Simulation summary

## amorphous In-Ga-Zn oxide (In:Ga:Zn = 3:2:1), O atom (neighbours Ga at 1.83 Å (which has 3 O), Ga at 2.10 Å (6 O), In at 2.17 Å (4 O), In at 2.36 Å (6 O); 3.2 Å from the defect) at an O vacancy (charge +1; the missing O was bonded to 1 In, 2 Ga and 1 Zn; nearest metals In at 2.0 Å, Ga at 2.0 Å, Zn at 2.5 Å, Ga at 2.5 Å and Ga at 3.5 Å)
r²SCAN results
remark: a learned potential made the glass; this form is never the stable one in HSE06
integrated s spin density within the atom's PAW sphere: 0.004 electrons
on-site p spin magnetisation within the PAW radius: 0.063 electrons